At the ωB97M-V//ωB97X-D3(BJ) level, the gas-phase dissociation OSiMe3⁻ → SiMe3 + O⁻ (parent molecule: trimethylsiloxyl radical) (remark: not checked against measurements) shows an energy change on dissociation at 0 K of 6.49 eV.
At the BEEF-vdW on rescaled rev-vdW-DF2 geometries level, one C atom filling a single Co vacancy 0.9 Å beneath the Co/Si-terminated (100) facet of CoSi (C displaced from the lattice site after relaxation) (remark: the same calculation in rev-vdW-DF2 missed its lab check on pure metals; the clean slab may be magnetic) shows a substitutional defect formation energy E_f (μ_C from gas-phase CH4 minus 2 H2, μ_Co from the ferromagnetic elemental solid) of 4.09 eV.
At the r2SCAN-D4//ωB97X-D3(BJ) level, the gas-phase DEA channel GeCl(NH2)3 + e⁻ → GeCl(NH2)2⁻ + NH2 (remark: not checked against measurements) shows a 0 K thermochemical limit for the reaction of 1.11 eV.
At the r2SCAN on r2SCAN+rVV10 geometries level, an N atom (bonded to 2 C and Si, and to Al of the surface; one of 2 alike) of intact adsorbed SiH(NMe2)3 on clean (110)-oriented NiAl surface (areal coverage of 1.08 per square nanometer) (remark: at best metastable, as a reacted form is lower) shows a N Bader charge (ground state) of -1.59 e.
According to DFT (r2SCAN), H_i in AuAl2 (purple gold) (space group Fm-3m) (another low-lying configuration, hydrogen surrounded by 1 gold and 2 aluminum atoms, 1.56 Å from the nearest aluminum position in the pristine host) has a H LVM energy (lowest of 3 modes, fixed host) of 19 meV, an intermediate ħω of the three localized H modes in a rigid host lattice of 155 meV and a ħω_max of the three H modes (fixed host) of 172 meV.
At the r2SCAN+rVV10 level, the 8-cation-layer CeO2(110) slab (fluorite, Fm-3m) in vacuum (pristine surfaces, 2D lattice optimized, areas of the initial as-cut cell) (remark: not checked against measurements) shows a lower principal in-plane strain from the bulk's lattice (positive if tensile) of -2.28 %, a higher principal in-plane strain from the bulk's lattice (positive if tensile) of 0.55 % and an energy gained by relaxing the in-plane lattice of 14.0 meV per cation.
At the PBE0-D3(BJ) on r2SCAN+rVV10 geometries level, the reaction Si-H + NH3 → Si-NH2 + H2 of one molecule with one Si-H bond in amorphous SiN:H network in which H makes up 20% of the atoms (Si44N62H26 cell) (minimum over the sampled bonds of this type) (remark: barely checked against measurements; the glass is a bond-switching model; probably about 0.2 eV too low, to judge by coupled cluster on molecules) shows a TS energy (relative to the isolated molecule and bare glass) of 0.77 eV.
At the harmonic transition-state theory on rev-vdW-DF2 level, the elementary step AlH(CH3)2* → AlH(CH3)* + CH3* over the Al termination of θ-CuAl2(001) in the presence of 2.2 preadsorbed acac ligands per nm² (1.83 nm² cell, acac: acetylacetonate) (remark: this method missed its lab check on clean surfaces' barriers; the surface itself rearranges; the layer rearranges into a higher form than its reference, and a lower one may exist; the layer has a lower arrangement that the search missed; counts from the reactant's rearranged layer) shows a log10 of the reverse rate constant in s⁻¹ at 300 °C, per site at unit coverages of 9.2.
At the optB88-vdW//rev-vdW-DF2 level, Ti3O (space group P-31c) (remark: not checked against measurements) shows an E_form of -1.52 eV atom⁻¹.
At the scalar-relativistic PBE0 level, an isolated pair of neutral Zn and La atoms (lowest electronic state found, classical scattering by the repulsive part of the potential, by centre-of-mass energy) (remark: not checked against measurements) shows a momentum transfer cross-section σmt at a collision energy of 100 eV of 4.61 Å², a momentum transfer cross-section σmt at a collision energy of 300 eV of 2.87 Å², a momentum transfer cross-section σmt at a collision energy of 1000 eV of 1.62 Å² and a momentum transfer cross-section σmt at a collision energy of 3000 eV of 0.862 Å².
At the ωB97M-V//r2SCAN+rVV10 level, NH3 adsorbed on low-cristobalite SiO2(101) with a surface Si–CH3 density of 4.9 nm⁻² (adsorbed as the whole molecule, 0.61 per square nanometre) (remark: not checked against measurements) shows an adsorption energy, defined as E(adsorbate/surface) − E(surface) − E(free adsorbate) of -0.28 eV.
According to PBEsol ΔSCF on r2SCAN+rVV10 geometries, a Zr atom (bonded to 4 N, and to 3 O of the surface) of intact adsorbed Zr(NMe2)4 on clean (0001)-oriented α-Al2O3 surface (areal coverage of 0.73 per square nanometer) (remark: its lab check passed, but had no case like this; its calibration, in a metal, may not carry over; less sure for a transition metal in a compound) has a binding energy Eb of the zirconium 3d5/2 level with respect to the vacuum level of the surface without adsorbates (calibrated to one measured line) of 186.62 eV.
According to rev-vdW-DF2, the reaction MoO2I* → MoOI* + O* on Mo(110) precovered with 6.2 O per nm² (1.12 nm² cell) (remark: the layer rearranges into a higher form than its reference, and a lower one may exist) has a length of the breaking Mo-O bond in the transition state of 2.90 angstrom, an imaginary frequency of the transition state (magnitude, rigid slab) of 28 cm-1, a net Bader charge of the adsorbate at the transition state of -1.66 e and a ΔZPE‡ (forward) of -0.01 eV.
At the B2GP-PLYP-D3(BJ)//ωB97X-D3(BJ) level, the gas-phase dissociative ionization e⁻ + BMeI2 → BMeI⁺ + I + 2 e⁻ (remark: not checked against measurements) shows a 0 K thermochemical limit for the reaction of 9.94 eV.
According to B3LYP-D4/C-PCM, the aqueous cleavage of the Si-N bond of SiF3-NHSiH3 (a cluster model of silicon nitride) by HF2⁻ (no further explicit waters, etchant at 1 mol/L, associative path) (remark: this method missed its lab check; with so few waters the separated reactants lie too high, so the etchant seems too reactive; ωB97M-V's Si-N barriers are far below those from measured etch rates) has a G(top) − G(bottom) at 25 °C for the two points that set the ωB97M-V barrier of 39.7 kJ/mol.
According to DFT (r2SCAN), an O atom (bonded to 2 In and 1 Ga; to 3 In and 1 Ga without the defect; 3.70 Å from the defect) at an O vacancy (charge +2; the missing O was bonded to 3 In and 1 Ga; nearest metals In at 2.2 Å, Ga at 2.4 Å, In at 2.4 Å, In at 2.6 Å and Ga at 3.4 Å) in InGaZnO4 with an amorphous structure (remark: not checked against measurements; a learned potential made the glass; without the cell's charged background, about 0.2 eV higher per unit of positive charge; with the core hole its sign may differ) has an initial-state O 1s binding energy relative to the average for oxygen in the defect-free film of -0.10 eV and an initial-state oxygen 1s core-electron binding energy minus that of the same atom without the defect of -0.55 eV.
According to hybrid DFT (HSE06), the Vac_Zn–Cu_Zn complex in ZnO (zinc(II) oxide) (lowest-energy configuration for each charge state) (remark: not checked against measurements) has a formation energy relative to the unstrained crystal at -1.5% hydrostatic volume strain, charge -2, Fermi energy at the valence band edge of 13 meV, a formation energy relative to the unstrained crystal at +1.5% hydrostatic volume strain, charge -2, Fermi energy at the valence band edge of -31 meV, an E_form(ε_biax = -2%) − E_form(ε_biax = 0), (001) plane, q = -2, EF = EV of -24 meV, an E_form(ε_biax = +2%) − E_form(ε_biax = 0), (001) plane, q = -2, EF = EV of -88 meV, a change in defect formation energy at -1% strain under uniaxial stress along [100] for charge state -2, most favorable orientation, Fermi level at the VBM of -36 meV and a change in defect formation energy at +1% strain under uniaxial stress along [100] for charge state -2, most favorable orientation, Fermi level at the VBM of -49 meV.
At the PBEsol on HSE06 geometries level, the Vac_Si–Vac_N complex in beta-silicon nitride (charge +1, spin 1, on the N site with 3 Si at a mean 1.73 Å, about C1 symmetry, nucleus: Si with 4 N at 1.70 to 1.75 Å, 1.7 Å from the atom with the most spin) (remark: the isotropic part lacks core polarization) shows a ²⁹Si Fermi contact term of 10.0 MHz and a b(²⁹Si) (A∥ = a + 2b) of -0.83 MHz.
At the PBE0-D3(BJ)//ωB97X-D3(BJ) level, the gas-phase bond fission of InH(OH)2 yielding In(OH)2 + H (remark: not checked against measurements) shows a dissociation energy at 0 K of 2.75 eV.
According to DFT (r2SCAN), Fe_Zr in baddeleyite (zirconium oxide) (lowest-energy configuration for each charge state) (remark: the supercell may bias an open shell's anisotropy; not checked against measurements) has a formation energy shift per percent of tensile biaxial (001) strain, q = -1, at EF = EV of 46 meV/% and a linear coefficient of E_f(ε) for uniaxial stress in the [100] direction, ε > 0 in tension, charge state -1, εF at the VBM of -24 meV/%.
According to a collision-limit estimate on ωB97M(2)//PBE0-D3(BJ), the gas-phase reaction InH2(NMe2) → InH2 + NMe2 (remark: not checked against measurements) has a log10 of the upper-bound first-order rate constant (s⁻¹) in the high-pressure limit at 200 °C of -11.6, a log10 of the upper-bound first-order rate constant (s⁻¹) in the high-pressure limit at 300 °C of -6.3 and a log10 of the upper-bound first-order rate constant (s⁻¹) in the high-pressure limit at 400 °C of -2.7.
According to r2SCAN+rVV10, a slab model of the monoclinic Hf0.5Zr0.5O2 (-111) surface (P21/c, free-standing, 5 cation layers) (ordered in alternate Hf and Zr planes, surface peroxide formed by adding 1 O per face to a 44 Å² cell) (remark: not checked against measurements) has a mean bond length of peroxide O bound to 2 cations (at the face with the higher vacuum level) of 2.24 Å, a mean Bader charge of peroxide O bound to 2 cations (at the face with the higher vacuum level) of -0.62 e, a mean bond length of peroxide O bound to 3 cations (at the face with the higher vacuum level) of 2.24 Å and a mean Bader charge of peroxide O bound to 3 cations (at the face with the higher vacuum level) of -0.79 e.
According to rev-vdW-DF2, Si3H8 adsorbed on Ni/Si-terminated NiSi(010) (axes b < a < c) (remark: an adsorbate has partly split; some starts fell apart, so it may be short-lived) has a change in zero-point energy upon adsorption of 0.02 eV, a sum of net atomic Bader charges over the adsorbate of 0.11 e, a Δφ on adsorption at 1.16 nm² per adsorbate of -0.18 eV and a harmonic ν_max of the adsorbate of 2148 cm-1.
According to ωB97X-D3(BJ), gaseous AlCl2(OCH2CF3)⁺ (doublet, cation of: dichloro(2,2,2-trifluoroethoxo)aluminium) has a center-to-ligand Al-Cl separation of 2.032 angstrom, a distance between the aluminum and oxygen atoms of 1.923 angstrom, a θ_Cl-Al-Cl of 140 degrees, a narrowest Cl–Al–O angle of 102 degrees and a ∠(Cl–Al–O)_max of 108 degrees.
At the ωB97M(2)//PBE0-D3(BJ) level, the gas-phase reaction Ru(hfac)2 + H2O → Ru(OH)(hfac) + Hhfac (hfac: hexafluoroacetylacetonato) (remark: not checked against measurements; a ground state's spin is unsure) shows a reaction enthalpy ΔHr at T = 298 K of 176.4 kJ/mol.
At the scalar-relativistic Hartree-Fock level, the Ni–La pair (neutral atoms, isolated) (lowest state found, referenced to the free atoms) (remark: not checked against measurements) shows a two-body interaction energy at 0.3 Å separation of 9472.9 eV, a two-body interaction energy at 0.35 Å separation of 6363.1 eV, a two-body interaction energy at 0.4 Å separation of 4453.6 eV, a two-body interaction energy at 0.45 Å separation of 3123.8 eV, a two-body interaction energy at 0.5 Å separation of 2227.4 eV and a two-body interaction energy at 0.6 Å separation of 1223.7 eV.
At the ωB97X-D3(BJ) level, gaseous IrCl3(NH2)⁻ (triplet, anion of: amidotrichloroiridium) (remark: a ground state's spin is unsure) shows a zero-point vibrational energy (ZPVE) of 0.808 eV, a lowest harmonic vibrational wavenumber of 61 cm-1 and a highest vibrational frequency in the harmonic approximation of 3683 cm-1.
According to LAK on r2SCAN geometries, an O atom (bonded to 1 In, 1 Ga and 1 Zn at 1.78 to 2.13 Å) in In-Ga-Zn oxide (amorphous, 1:1:2 metal atomic ratio) (defect-free, melt-quenched sample 1) (remark: such values missed their lab check; a learned potential made the glass; the sign means little, as η is near 1) has a ¹⁷O QCC (C_Q) of -3.57 MHz.
According to optB88-vdW//rev-vdW-DF2, CH3CH(CH3)NC(CH3)(O)NCH(CH3)CH3 adsorbed on Co(0001) (remark: the same calculation in rev-vdW-DF2 missed its lab check) has a reaction energy of formation from gaseous CH4, NH3, H2O and H2 of 6.34 eV.
According to RPBE//rev-vdW-DF2, Ir(acac)3 adsorbed on Ir(111) precovered with 1.9 acac per nm² (1.61 nm² cell, acac: acetylacetonate) (remark: the same calculation in rev-vdW-DF2 missed its lab check on clean surfaces; it binds differently on the clean surface) has a change in adsorption energy relative to the clean surface (positive = weaker binding) of -0.69 eV.
According to rev-vdW-DF2, the coincidence interface of Mo(110) with two sheets of graphene (graphene strained by -0.1% and -2.6% to fit a 16:22 surface-cell match at 6.2° rotation) (remark: not checked against measurements; an idealized interface; a lower structure may exist) has a work of separation on the Mo side of the interface, with the Mo interfacial layer left behind of 6.20 J/m^2.
According to r2SCAN ΔSCF on r2SCAN+rVV10 geometries, a surface Hf atom (bonded to 6 O, and to N of the adsorbate; 1.0 Å below the adsorbate-free surface's top heavy atom; one of 3 alike) beside the adsorbed product of the step Hf(NEtMe)4 → Hf(NEtMe)3* + NEtMe* on bare, unpassivated (-111) surface of the monoclinic polymorph of HfO2 (areal coverage of 0.76 per square nanometer) (remark: its lab check passed, but had no case like this; the product may have lower forms; less sure for a transition metal in a compound) has a Hf 4f7/2 core-level shift with respect to the substrate line of -0.02 eV, an initial-state component of the Hf 4f7/2 binding energy shift with respect to the substrate line of 0.01 eV and a final-state component of the Hf 4f7/2 CLS (referenced to the substrate line) of -0.03 eV.